Formula  Symmetry  Case  Method  Remark  Result
gaseous TiCl  -  name: titanium monochloride  ωB97X-D3(BJ)  -  R_Ti–Cl 2.263 Å
gadolinium-doped tetragonal ZrO2 (space group P42/nmc) with Gd on 6.25% of its cation sites and compensating vacancies on 1.56% of its O sites  -  polar-phase (001) in-plane lattice, ε_∥ = +2%, this phase in its lowest-energy epitaxial orientation, single quasirandom Zr30Gd2O63 supercell  r2SCAN+rVV10  the tetragonal cell is distorted, and is tetragonal only on average  Q_Bader(Gd), mean 2.23 e; Q_Bader(Zr), mean 2.68 e; Q_Bader(O), mean -1.35 e
RuZrAs  #189  r2SCAN lattice parameters and atomic positions  PBEsol + Boltzmann transport with a constant mean free path  not checked against measurements  transverse ordinary magnetoresistance Δρ/ρ_0 (three-axis mean, B × mean free path = 100 T·nm) 2.9 %; transverse ordinary magnetoresistance Δρ/ρ_0 (three-axis mean, B × mean free path = 1000 T·nm) 65 %; orbital LMR at B × MFP = 100 T nm (mean of three axes) 1.4 %; orbital LMR at B × MFP = 1000 T nm (mean of three axes) 29 %
the gas-phase reaction Al(dmap)I2 → Al(CH3)I2 + CH3N(CH3)CH2CHO  -  dmap: 1-dimethylamino-2-propoxide  r2SCAN-D4//PBE0-D3(BJ)  not checked against measurements  reaction enthalpy at 298 K 292.9 kJ mol⁻¹
additional molybdenum atom in the amorphous Cu50Zr50 matrix  -  initially placed in the largest voids and relaxed, averaged over sites  DFT (r2SCAN)  not checked against measurements; a learned potential made the glass  E_sol vs. bulk Mo 0.79 eV; solution energy at the easiest hop's saddle against bulk Mo 1.75 eV
formation of rearranged OAc⁺ from In(OAc) by electron impact in the gas phase (other products: In + 2e⁻)  -  -  B2GP-PLYP-D3(BJ)//ωB97X-D3(BJ)  not checked against measurements  thermochemical threshold at 0 K 12.02 eV
*POF3 → *PF3 + *O over Ir(111)  -  -  rev-vdW-DF2  this method missed its lab check  intrinsic activation energy of the surface step, from the adsorbed reactant 0.02 eV; saddle-point energy with respect to the gaseous reactant -0.40 eV
a-InGaZnO4 (low density, 5.24 g/cc)  -  O atom (bonded to 2 In and 1 Ga; 2.87 Å from the defect) at an O vacancy (charge 0; the missing O was bonded to 2 In and 1 Zn; nearest metals In at 1.8 Å, Zn at 2.1 Å, In at 2.5 Å, Ga at 3.1 Å and Ga at 3.6 Å)  LAK on r2SCAN geometries  such values missed their lab check; a learned potential made the glass  C_Q (e²qQ/h) of ¹⁷O 5.36 MHz
aqueous oxidation of the Ge-Ge bond of GeH2(GeH3)-GeH3 (a cluster model of germanium) by H2O2 with H3O⁺  -  3 more explicit waters, c(etchant) = 1 mol/L, etchant preassembled, oxidation in one step  PBE0-D3(BJ)/SMD//B3LYP-D4  this method missed its lab check  relative Gibbs energy of the pre-reactive complex (25 °C, separated reactants as zero) 15.5 kJ mol⁻¹; Gibbs energy of the transition state relative to the separated reactants (2 Ge-O bonds form, Ge-Ge breaks, O-O breaks and H transfer, 25 °C) 127.9 kJ/mol; free energy of the product complex with respect to the isolated reactants at 25 °C -334.4 kJ mol⁻¹
(100) boundary between ferroelectric domains with polarizations 180° apart in tetragonal PbTiO3  -  ε_11 = ε_22 = -1%, P ∥ x_3  LDA on r2SCAN+rVV10 geometries  not checked against measurements  wall energy 276.8 mJ/m²
gas-phase reaction Ga(iPr)3 + NH3 → Ga(iPr)2(NH2) + C3H8  -  -  CCSD(T)//PBE0-D3(BJ)  not checked against measurements; the barrier from the reactants' complex may be much higher  one-step activation enthalpy at 298 K relative to the separated reactants 61.2 kJ mol⁻¹
zincblende Si0.5Ge0.5  -  point defect F_i, an ordered alloy, charge 0, spin 1/2, about Cs symmetry, nucleus: Ge with 4 Si at 2.38 to 2.41 Å, 3.26 Å from the atom with the most spin  r2SCAN on HSE06 geometries  this charge is never the stable one  net unpaired spin inside the atomic Voronoi polyhedron 0.013 electrons